DFT results

Calculations on the Σ27 (115)[1-10] symmetric tilt grain boundary in bcc Mo with RPBE (remark: the same calculation in r2SCAN missed its lab check) yield an EGB of 2.041 J/m^2.
Calculations on Ru(C2O4)2(H2O)2⁻ (aq) (octahedral, doublet, ligand bound by 4 carboxyl O; ligand, in any protonation state: oxalate) with B3LYP-D4/C-PCM with no outer waters yield a distance from the most positive H to its bonded O atom of 0.973 angstrom, a zero-point energy of 273.7 kJ/mol and a coordination number of Ru of 6.